Calculated properties

NaZn5 (P6/mmm, no. 191) was studied in r2SCAN meta-GGA, where its plasma frequency ωp equals 6.43 eV, its root-mean-square Fermi velocity equals 10.6 ×10⁵ m/s, its product of resistivity and mean free path equals 13.3 ×10⁻¹⁶ Ω m², its lowest plasma frequency ωp equals 6.06 eV, its highest plasma frequency ωp in any direction equals 7.12 eV and its best-axis ρλ equals 11.6 ×10⁻¹⁶ Ω m².

PdPt2 (I4/mmm, no. 139) was studied in r2SCAN meta-GGA, where its plasma frequency ωp equals 7.54 eV, its root-mean-square Fermi velocity equals 4.58 ×10⁵ m/s, its product of resistivity and mean free path equals 4.80 ×10⁻¹⁶ Ω m², its lowest plasma frequency ωp equals 7.41 eV, its highest plasma frequency ωp in any direction equals 7.61 eV and its best-axis ρλ equals 4.71 ×10⁻¹⁶ Ω m².

MoRh5Zn4 (P4/mmm, no. 123) was studied in r2SCAN meta-GGA, where its plasma frequency ωp equals 5.90 eV, its root-mean-square Fermi velocity equals 5.79 ×10⁵ m/s, its product of resistivity and mean free path equals 8.52 ×10⁻¹⁶ Ω m², its lowest plasma frequency ωp equals 4.48 eV, its highest plasma frequency ωp in any direction equals 6.49 eV and its best-axis ρλ equals 7.01 ×10⁻¹⁶ Ω m².

AuGaLaMg (F-43m, no. 216) was studied in r2SCAN meta-GGA, where its plasma frequency ωp equals 5.41 eV, its root-mean-square Fermi velocity equals 8.36 ×10⁵ m/s and its product of resistivity and mean free path equals 14.3 ×10⁻¹⁶ Ω m².